[r²SCAN] Sc_Ga or Sc_In at the In0.5Ga0.5P/GaAs(001) interface, 0.78·10¹⁴ at./cm²: segregation energy from bulk GaAs = -0.33 eV, segregation energy from bulk In0.5Ga0.5P = 0.12 eV, change in the band offsets of In0.5Ga0.5P relative to GaAs = 0.01 eV
[HSE] interstitial H at the C54-TiSi2(111)/Si(001) interface, 1.12·10¹⁴ at./cm² (remark: an idealized interface; the same calculation in r2SCAN failed its lab check): segregation energy from bulk Si = -2.07 eV, E_seg (bulk C54-TiSi2 → interface) = -0.86 eV, partition energy between C54-TiSi2 and Si (E in C54-TiSi2 minus E in Si) = -1.21 eV, ΔφBn, doped minus clean interface = 0.00 eV
[HSE] Se_Si at the C54-TiSi2(010)/Si(001) interface, 1.35·10¹⁴ at./cm² (remark: the contact is strongly strained; an idealized interface; the same calculation in r2SCAN failed its lab check): segregation energy from bulk Si = -2.38 eV, E_seg (bulk C54-TiSi2 → interface) = -0.71 eV, partition energy between C54-TiSi2 and Si (E in C54-TiSi2 minus E in Si) = -1.67 eV
[HSE] Sn-doped NiSi(101)/Si(111) interface (Sn on Si site), 1.95·10¹⁴ at./cm² (remark: an idealized interface; the same calculation in r2SCAN failed its lab check): segregation energy from bulk Si = -0.55 eV, segregation energy from bulk NiSi = -0.95 eV, partition energy ΔE_part (NiSi − Si) = 0.40 eV, ΔφBn, doped minus clean interface = -0.03 eV
[HSE] Li_i at the Ge/Si0.25Ge0.75(001) heterointerface, 1.59·10¹⁴ at./cm² (remark: the alloy is an ordered stand-in): segregation energy from bulk Si0.25Ge0.75 = 0.05 eV, segregation energy from bulk Ge = -0.03 eV, partitioning energy (bulk Ge minus bulk Si0.25Ge0.75) = 0.08 eV
[r²SCAN] H_i at the Pt(110)/β-Ga2O3(100) interface, 1.89·10¹⁴ at./cm² (remark: the contact is strongly strained; a lone dopant may differ; an idealized interface; this method failed its lab check on Si and Ge): E_seg from bulk β-Ga2O3 = -1.40 eV, segregation energy from bulk Pt = -0.96 eV, partition energy (inside Pt less inside β-Ga2O3) = -0.44 eV
[r²SCAN] GaAs/Ge(001) heterojunction with Se replacing an interfacial Ge atom, 0.78·10¹⁴ at./cm²: segregation energy from bulk Ge = -0.41 eV, change in the band discontinuities (GaAs minus germanium) = 0.19 eV
[r²SCAN] F interstitial at the ScSi/Si interface with ScSi(010) ∥ Si(001), 0.42·10¹⁴ at./cm² (remark: an idealized interface; this method failed its lab check): segregation energy from bulk Si = -2.18 eV, segregation energy from bulk ScSi = 0.08 eV
[r²SCAN] Bi substituting for Ge or Si at the PtSi(110)/Si0.5Ge0.5(111) interface, 1.25·10¹⁴ at./cm² (remark: the reference site may not be converged; a lone dopant may differ; an idealized interface; this method failed its lab check): segregation energy from bulk Si0.5Ge0.5 = -1.08 eV, segregation energy from bulk PtSi = -2.02 eV, dopant energy in bulk PtSi relative to bulk Si0.5Ge0.5 = 0.94 eV
[HSE] Si0.5Ge0.5/Si(111) interface containing O interstitials, 1.95·10¹⁴ at./cm² (remark: the alloy is an ordered stand-in): segregation energy from bulk Si = -0.30 eV, segregation energy from bulk Si0.5Ge0.5 = 0.02 eV, partition energy ΔE_part (Si0.5Ge0.5 − Si) = -0.32 eV, change in the band discontinuities (Si0.5Ge0.5 minus silicon) = -0.02 eV
[r²SCAN] F as an interstitial at the interface of Er3Si5(11-21) on Si(001), 1.69×10¹⁴ per cm² (remark: a lone dopant may differ; an idealized interface; this method failed its lab check): segregation energy from bulk Si = -2.87 eV, segregation energy from bulk Er3Si5 = -0.63 eV, partition energy ΔE_part (Er3Si5 − Si) = -2.24 eV, ΔφBn, doped minus clean interface = 0.02 eV
[HSE] interstitial O at the sevenfold CoSi2(001)/Si(001) interface, 1.69·10¹⁴ at./cm² (remark: another sort of site lies lower; the contact is strongly strained; a lone dopant may differ; an idealized interface; the same calculation in r2SCAN failed its lab check): segregation energy from bulk Si = -0.36 eV, segregation energy from bulk CoSi2 = -1.51 eV, partition energy ΔE_part (CoSi2 − Si) = 1.15 eV
[r²SCAN] P substituting for Ge or Si at the NiSi0.5Ge0.5(10-1)/Si0.5Ge0.5(111) interface, 1.88·10¹⁴ at./cm² (remark: an idealized interface; this method failed its lab check): segregation energy from bulk Si0.5Ge0.5 = -1.41 eV, segregation energy from bulk NiSi0.5Ge0.5 = -0.62 eV, dopant energy in bulk NiSi0.5Ge0.5 relative to bulk Si0.5Ge0.5 = -0.80 eV, ΔφBn, doped minus clean interface = 0.05 eV
[r²SCAN] Sn-doped TiSi(111)/Si(001) interface (Sn on Si site), 1.12·10¹⁴ at./cm² (remark: an idealized interface; this method failed its lab check): segregation energy from bulk Si = -0.54 eV, segregation energy from bulk TiSi = -1.79 eV, partition energy ΔE_part (TiSi − Si) = 1.25 eV, ΔφBn, doped minus clean interface = -0.01 eV
[r²SCAN] Ga-doped TiGe2(010)/Ge(001) interface (Ga on Ge site), 1.24·10¹⁴ at./cm² (remark: the contact is strongly strained; an idealized interface; this method failed its lab check): segregation energy from bulk Ge = -0.39 eV, segregation energy from bulk TiGe2 = -0.16 eV, partition energy ΔE_part (TiGe2 − Ge) = -0.22 eV
[r²SCAN] As-doped TaSi2(10-10)/Si(001) interface (As on Si site), 1.12·10¹⁴ at./cm² (remark: the contact is strongly strained; the reference site may not be converged; an idealized interface; this method failed its lab check): segregation energy from bulk Si = -0.79 eV, segregation energy from bulk TaSi2 = -1.01 eV, partition energy ΔE_part (TaSi2 − Si) = 0.22 eV
[HSE] substitutional In on the Si site at the C49-TiSi2(021)/Si(110) interface, 1.19·10¹⁴ at./cm² (remark: the contact is strongly strained; the reference site may not be converged; a lone dopant may differ; an idealized interface; the same calculation in r2SCAN failed its lab check): segregation energy from bulk Si = -1.72 eV, segregation energy from bulk C49-TiSi2 = -1.16 eV, partitioning energy of the impurity between C49-TiSi2 and Si, referenced to bulk Si = -0.56 eV
[r²SCAN] Al0.25Ga0.75As/GaAs(001) heterostructure with an interfacial As atom replaced by O, 0.78·10¹⁴ at./cm²: segregation energy from bulk GaAs = -0.51 eV, segregation energy from bulk Al0.25Ga0.75As = -0.01 eV
[r²SCAN] Cu as an interstitial at the interface of Al0.25Ga0.75N on GaN(0001), 2.85×10¹⁴ per cm²: segregation energy from bulk GaN = -0.07 eV, segregation energy from bulk Al0.25Ga0.75N = -0.04 eV, dopant energy in bulk Al0.25Ga0.75N relative to bulk GaN = -0.03 eV
[r²SCAN] Ge(001)/NiGe(001) heterointerface with As atoms occupying Ge sites, 1.03·10¹⁴ at./cm² (remark: the contact is strongly strained; the reference site may not be converged; an idealized interface; this method failed its lab check): segregation energy from bulk Ge = -1.01 eV, segregation energy from bulk NiGe = -0.51 eV, partition energy ΔE_part (NiGe − Ge) = -0.51 eV
[HSE] N substituting for Ge or Si at the NiSi0.5Ge0.5(10-1)/Si0.5Ge0.5(111) interface, 1.88·10¹⁴ at./cm² (remark: another sort of site lies lower; a nearly equal site gives another shift; an idealized interface; the same calculation in r2SCAN failed its lab check): segregation energy from bulk Si0.5Ge0.5 = -1.79 eV, segregation energy from bulk NiSi0.5Ge0.5 = -3.31 eV, dopant energy in bulk NiSi0.5Ge0.5 relative to bulk Si0.5Ge0.5 = 1.51 eV
[r²SCAN] P in place of Si at the interface of SiO2 on Si(110), abrupt model, 1.59×10¹⁴ per cm² (remark: a nearly equal site gives another shift; an idealized interface; this method failed its lab check): segregation energy from bulk Si = 0.00 eV